Crystal	Case	Theory	Remark	log10 γ (reaction probability per gas-phase collision with the surface, no blocking by the layer, 300 °C)
reaction CH₃OH* → CH₃* + OH* on Ru(101̄5) precovered with 1.8 (EtCp) per nm²	1.69 nm² surface supercell	harmonic transition-state theory on optB88-vdW//rev-vdW-DF2	the same calculation in rev-vdW-DF2 missed its lab check on clean surfaces' barriers; any barrier to entering the layer is left out; only an estimate, as no saddle converged	-0.4
the reaction MoH2Cp2* → MoHCp2* + H* on Mo(321) precovered with 6.6 CO per nm²	1.67 nm² cell	harmonic transition-state theory on rev-vdW-DF2	this method missed its lab check on clean surfaces' barriers; may be too fast, as any rise to the separated fragments isn't counted	0.0
the reaction (CH3)3CNH2* → CH3C(CH2)(CH3)NH2* + H* on Rh(111) precovered with 2.5 Me-amd per nm²	1.57 nm² cell, Me-amd: N,N'-dimethylacetamidinate	harmonic transition-state theory on rev-vdW-DF2	this method missed its lab check on clean surfaces' barriers; any barrier to entering the layer is left out; may be too fast, as any rise to the separated fragments isn't counted	-2.1
reaction (CH3)2NNH2* → N(CH3)2* + NH2* on Ir(111) precovered with 1.9 hfac per nm²	1.61 nm² cell, hfac: hexafluoroacetylacetonate	harmonic transition-state theory on RPBE//rev-vdW-DF2	any barrier to entering the layer is left out; may be too fast, as any rise to the separated fragments isn't counted	-4.9